Calculated properties

Within PET-OMAD-S (machine-learned potential), the Ag-In compound AgIn [P21/m] is found to have an average volume per atom of 20.3 Å3/atom.

Tl2TeCl4I2 [I4/m] was studied in r2SCAN, where its average volume per atom equals 33.7 Å3/atom.

Within EAM (force field), the Ti-Co-Au compound Ti3Co2Au3 [P-62m] is found to have an average volume per atom of 16.2 Å3/atom.

Within EAM (force field), Ti5Pt [Cmmm] is found to have an average volume per atom of 17.3 Å3/atom.

zirconium tungsten nitride (Zr3WN6) [Cmc21] was studied in r2SCAN, where its average volume per atom equals 12.5 Å3/atom.

Co2FeSi [Fm-3m] was studied in LAK, where its average volume per atom equals 11.4 Å3/atom.

Within PBEsol, hafnium tungsten silicide (HfWSi) [Pnma] is found to have an average volume per atom of 16.3 Å3/atom.

Nb3WSe8 [Cm] was studied in r2SCAN+D3(BJ), where its average volume per atom equals 21.6 Å3/atom.

Cd3HgS4 [Amm2] was studied in HSE12, where its average volume per atom equals 25.5 Å3/atom.

Within r2SCAN, titanium indium gallium nitride (Ti9In2GaN3) [P-3m1] is found to have an average volume per atom of 14.4 Å3/atom.

Within PET-OMat-S (machine-learned potential), YCuC [P42/mmc] is found to have an average volume per atom of 15.9 Å3/atom.

Within SevenNet-0+D3(BJ) (machine-learned potential), CsC2N5 [C2/c] is found to have an average volume per atom of 17.8 Å3/atom.